DFT results

crystal & symmetry & system & method & total spin population on the O atoms [electrons] & total spin population on the Os atoms [electrons] & total spin population on the Zr atoms [electrons] \\
\hline
monoclinic ZrO$_2$ & P2$_1$/c & Os-for-Zr substitution (OsZr), charge state +3, total spin 1/2, approximate point group C1 & DD-PBE0 on HSE06 geometries & 0.34 & 0.65 & 0.01 \\